Calculated properties

With r²SCAN+rVV10, we obtain for the band of the symmetric C-H stretch of CH3 bonded to Si (2 modes per cell) at the reacting site after the step O-H* + SiMe3(OEt) → O-SiMe2(OEt)* + CH4 on amorphous SiO2 with 4.1 OH per nm² (1.5 nm² cell) (remark: such values missed their lab check in r2SCAN+rVV10; one small patch, and a learned potential made the glass; the product may have lower forms) a harmonic frequency ω of the band's lowest-frequency mode of 3024 cm⁻¹ and a highest harmonic frequency in the band of 3029 cm⁻¹.
With r²SCAN+rVV10, we obtain for the band of the Si-H stretch of SiH bonded to three Si (mixed with the As-H stretch of AsH2 bonded to Si; 3 modes per cell) at the reacting site after the step AsH3(g) → AsH2* + H* (at two bonded surface atoms (bare Si and bare Si)) on otherwise H-covered Si(110) (1.3 nm² cell) (remark: the product may have lower forms) a harmonic frequency ω of the band's lowest-frequency mode of 2140 cm⁻¹ and a highest harmonic frequency in the band of 2173 cm⁻¹.
Calculations on the band of the rock of CH3 bonded to S (2 modes per cell) at the reacting site after the step OH* + MeSO3H → O3SMe* + H2O on hydroxylated m-HfO₂(1̄11) (2.3 terminal OH and 2.3 μ-OH per nm²) (1.3 nm² surface cell) with r²SCAN+rVV10 (remark: such values missed their lab check in r2SCAN+rVV10; the product may have lower forms) yield a harmonic frequency ω of the band's lowest-frequency mode of 980 cm⁻¹ and a highest harmonic frequency in the band of 985 cm⁻¹.